* Zn₂Sn₃O₈ [P6₃mc], -3% equibiaxial strain in (0001): DFT-PBEsol E_strain 23.19 meV atom⁻¹, mean in-plane stress (negative in compression) -10.18 GPa